Formula  Case  Method  Remark  Result
amorphous Ga-Zn oxide (Ga:Zn = 2:1)  Ga atom (bonded to 4 O; 3.89 Å from the defect) at an O vacancy (charge +2; the missing O was bonded to 2 Ga and 1 Zn; nearest metals Ga at 2.0 Å, Ga at 2.4 Å, Zn at 2.9 Å, Ga at 3.0 Å and Zn at 3.7 Å)  r2SCAN  such values missed their lab check; a learned potential made the glass; includes a lasting rearrangement of the glass  ⁷¹Ga QCC (C_Q) -17.5 MHz; asymmetry ηQ of the quadrupole coupling tensor 0.41
hydroxylated (0001) slab of wurtzite ZnO (bridging OH: 5.6 nm⁻²)  Cl atom (bonded to 2 Zn of the surface) of reacted TaCl5 (split into Cl4Ta (on O and Zn) and Cl (on Zn)), surface coverage 0.92 nm⁻²  PBEsol ΔSCF on r²SCAN+rVV10 geometries  not checked against measurements; the slab has an unscreened polarization field; other products may be lower  Cl 2p3/2 core-level shift vs. the mean of the 5 Cl atoms bonded to Ta in gas-phase TaCl5 -4.41 eV
O vacancy near the interface of amorphous Al2O3 on single-layer WSe2  1.7 Å into the amorphous Al2O3 from interface 1, total charge 0, reaction: the O vacancy + H2 → 2 H on its cations  r²SCAN+rVV10 + transition-state theory with a kT/h prefactor  one path at one site in one model; may include a change elsewhere in the stack; not checked against measurements  log10 of the ZPE-corrected forward rate constant in s⁻¹ at 125 °C 2.0; log10 of the ZPE-corrected forward rate constant in s⁻¹ at 400 °C 6.7; log10 of the reverse-reaction rate per second with zero-point vibrational energy correction, 125 °C -8.5; log10 of the reverse-reaction rate per second with zero-point vibrational energy correction, 400 °C 0.5
initially clean Ru(10-10) after adsorption of 8.7 I atoms per nm²  removal of one surface atom as RuI3(g), in-plane supercell area: 0.92 nm2  r²SCAN+rVV10  not checked against measurements; an upper bound; its electronic state is in doubt; r2SCAN+rVV10's magnetism here may be an artefact  lowest-energy removal cost among the sites examined, any ligands taken off the surface 6.20 eV
wurtzite gallium nitride  substitutional Mn on the Ga site paired with an interstitial Be atom, charge +1, spin 5/2, about Cs symmetry, nucleus: Ga with 4 N at 1.91 to 1.97 Å, 3.21 Å from the atom with the most spin  PBEsol on HSE06 geometries  -  ⁶⁹Ga quadrupole coupling constant 7.29 MHz; spin-up minus spin-down electron count in the atom's Voronoi cell 0.014 electrons
F-terminated m-HfO2(-111) (18.3 F nm⁻²)  ligand transfer F* + Si(CH3)3(NMe2) → NMe2* + SiF(CH3)3, which hands NMe2 to a top Hf atom (originally bonded to 5 F and 3 O), in-plane supercell area: 1.31 nm2  HSE06-D3(BJ)//r²SCAN+rVV10  not checked against measurements; the starting site has a lower form; the surface is metastable, as it has a lower form  energy of adsorption before the reaction step (negative if bound) -0.73 eV; reaction energy at infinite separation of both reactants and products 0.01 eV; energy of reaction from the isolated reactants to the adsorbed products, without desorption -0.47 eV; ΔE_des of the gaseous product 0.48 eV; reaction energy from the separated reactants to the separated products, in the surface's lowest form found -0.15 eV
antimony ad-atom on a free-standing GaSe sheet one layer thick  -  r²SCAN+rVV10  the same atoms are lower as another defect; such values missed their lab check  trap level Et − Ev (0/-1) 2.53 eV; trap depth Ec − Et (0/-1) 0.06 eV; defect level ε(0/-1) with respect to the vacuum level -3.55 eV
α-cristobalite SiO2(101) with 4.9 NH2 per nm²  etch step (*O)3SiF + HF(g) + H2O(g) → (*O)2SiF2 + *OH + H2O(g) (HF breaking the Si-O back bond, with H2O as the proton's relay), lateral cell size: 1.63 nm²  RPBE//r²SCAN+rVV10  not checked against measurements; a better way to the gas may need less; the surface is metastable, as it has a lower form  desorption energy E_des of the volatile product 0.18 eV
gaseous IrO(OH)  name: hydroxooxoiridium  binary-encounter-Bethe (BEB) theory on G0W0 levels//ωB97X-D3(BJ)  not checked against measurements  maximum total ionisation cross section by electron impact 9.54 Å²; electron energy at which the ionization cross section peaks 82 eV
reaction Ir(C2H4)(Cp)* → Ir(C2H4)* + (Cp)* on Ir(100)  -  rev-vdW-DF2  this method puts whole depositions too far uphill; an adsorbate's ring lies on the surface, and has nearly left its metal  reaction energy E_rxn, non-interacting separate adsorbates -0.70 eV
clean InP(001)-2×4 with mixed dimers  reaction Bi(CH3)3(g) → Bi(CH3)2* + CH3* (dissociative adsorption; Bi(CH3)2 goes to the In atom and CH3 to the P atom) at the two atoms of one dimer (bare In and bare P), 2.77 nm² cell  transition-state theory on r²SCAN+rVV10  this method missed its lab check on barriers  log10 of the reaction rate per free site (s⁻¹) from the gas phase at 1 Torr and 400 °C -10.2; log10 of the reaction rate per free site (s⁻¹) from the gas phase at 1 Torr and 550 °C -7.9; log10 of the reaction rate per free site (s⁻¹) from the gas phase at 1 Torr and 700 °C -6.4; lg(k/s⁻¹) for passage over the barrier from the adsorbed state at 400 °C -3.1; lg(k/s⁻¹) for passage over the barrier from the adsorbed state at 550 °C -0.3; lg(k/s⁻¹) for passage over the barrier from the adsorbed state at 700 °C 1.7
Al(N(CH3)2)3* → Al(N(CH3)2)2* + N(CH3)2* on the mixed Al/Sc-terminated (111) surface of Al3Sc with 6.9 Cl/nm² preadsorbed  periodic surface cell of 2.03 square nanometres  harmonic transition-state theory on RPBE//rev-vdW-DF2  the layer rearranges into a higher form than its reference, and a lower one may exist; may be too fast, as any rise to the separated fragments isn't counted; the reactant is unbound in this method, so this means little  log₁₀ of the forward rate constant kf (s⁻¹) at 200 °C 6.0; log₁₀ of the forward rate constant kf (s⁻¹) at 300 °C 7.1; log₁₀ of the forward rate constant kf (s⁻¹) at 400 °C 7.9